First-principles data

YRhAu$_2$ intermetallic (P4/mmm) was studied in r2SCAN, where its lattice parameter a equals 4.076 Å, its c equals 4.356 Å, its mass per unit volume equals 13.44 g cm⁻³ and its average nearest-neighbor distance equals 2.882 Å.
Within HSE06, platinum manganese selenide (PtMnSe$_4$) (P2/m) (remark: not the ground state) is found to have a calculated energy band gap of 0.00 eV.
Ga$_6$P$_2$AsSb$_3$ (P3m1) (under uniaxial strain of +3.6% in the [0001] direction, other dimensions fixed) was studied in GAM, where its min. optical phonon freq. at Γ (imag. as negative) equals 32.86 cm-1.
Within GAM, HfPtCuZn intermetallic (F$\bar{4}$3m) is found to have a volume of 16.1 Å^3/atom.
Within optB88-vdW, mercury zinc sulfide (HgZnS$_2$) (Pna2$_1$) is found to have a calculated energy band gap of 0.68 eV.
Cu3In2 (P-3m1) (on the lattice of Ag3In2) was studied in HSE12, where its DOS near E$_F$ (about ±0.2 eV) equals 0.246 states/eV per atom.
Within HSE06, vanadium tungsten silicide (V$_3$WSi$_2$) (Fmm2) (using the Ta$_3$WSi$_2$ cell parameters) is found to have a DOS near E$_F$ (about ±0.2 eV) of 0.619 states/eV per atom.
Within r2SCAN, Ag$_9$Cu intermetallic (P4/mmm) is found to have a volume of 16.7 Å^3/atom.
FeSi2 (Fm-3m) (+2.4% biaxial strain in the (001) plane) was studied in MS-PBEl, where its DOS near E$_F$ (about ±0.2 eV) equals 0.859 states/eV per atom, its average v$_F$ equals 4.141 10⁵ m/s, its elastic strain energy equals 6.259 meV atom⁻¹ and its mean in-plane stress σ$_∥$ (positive = tensile) equals 3.611 GPa.
Within PBEsol, Cu$_2$HgGeSe$_2$Te$_2$ (Fmm2) (+1.6% biaxial strain in (010), no Poisson relaxation) is found to have a min. optical phonon freq. at Γ (imag. as negative) of 31.43 cm-1.
Ga5AlSb5As (P3m1) was studied in PBEsol, where its volume equals 27.5 Å^3/atom.
Within HSE06, Ag$_2$ZnSiSe$_4$ (I$\bar{4}$2m) (using the Ag$_2$ZnSiS$_4$ cell parameters) is found to have a calculated energy band gap of 1.95 eV.